| Formula | Method | Remark | Result |
|---|---|---|---|
| cleavage of adsorbed SiF2I2 into adsorbed SiF2I and I on CoSi2(110) | non-spin-polarized r2SCAN+rVV10//rev-vdW-DF2 in VASP | the same calculation in rev-vdW-DF2 missed its lab check; these minima needn't be the lowest | Ea (forward, from the last local minimum before the TS) 0.151 eV; reverse activation barrier from the local minimum immediately after the transition state 1.226 eV |
| protolysis CrO2Cl2 + HN(CH3)2 → CrO2(N(CH3)2)Cl + HCl (gas phase) | PW6B95-D3(BJ)//ωB97X-D3(BJ) | the same calculation in ωB97M-V missed its lab check on transition metals' reaction enthalpies | enthalpy of reaction at 298 K -25.1 kJ mol⁻¹ |